| Crystal | Space group | Theory | Remark | Mixing energy relative to AgZnGa and AgZnIn in the P3m1 structure [meV per atom] |
|---|---|---|---|---|
| trigonal Ag4Zn4InGa3 | P3m1, trigonal | PBEsol | doubtful: the cell and its end members may not have kept one structure | 5.001 |